Within r²SCAN, the Mössbauer signal from 197Au nuclei in Sr<sub>8</sub>AuZn<sub>2</sub> (space group P-1) is found to have a quadrupolar splitting for Au of 1.08 mm/s, a main component V<sub>zz</sub> of the EFG tensor at Au of 9.33 ×10²¹ V/m² and an EFG asymmetry (Au) of 0.77. Within r²SCAN, the Mössbauer signal from 193Ir nuclei in La<sub>3</sub>Ir<sub>2</sub>Pd<sub>2</sub>Sn<sub>4</sub> (space group Immm) is found to have a quadrupolar splitting for Ir of -0.89 mm/s, a main component V<sub>zz</sub> of the EFG tensor at Ir of -5.44 ×10²¹ V/m² and an EFG asymmetry (Ir) of 0.60. Within r2SCAN+rVV10, the Mössbauer signal from 197Au nuclei in RaGdAuSe<sub>3</sub> (space group Cmcm) is found to have a quadrupolar splitting for Au of -0.97 mm/s, a main component V<sub>zz</sub> of the EFG tensor at Au of -8.45 ×10²¹ V/m² and an EFG asymmetry (Au) of 0.71. Within r2SCAN+rVV10, the Mössbauer signal from 197Au nuclei in BaYAuSeS<sub>2</sub> (space group Cmcm) is found to have a quadrupolar splitting for Au of -1.71 mm/s, a main component V<sub>zz</sub> of the EFG tensor at Au of -14.1 ×10²¹ V/m² and an EFG asymmetry (Au) of 0.95.